- Al2 C1 Sc4 Si1 Zr2 (I4/mmm): HSE (remark: doubtful: it includes the strain energy of another functional's geometry) E_mix (ref. Sc₂ZrAlC and Sc₂ZrAlSi, both P4/mmm) -1.638 meV per atom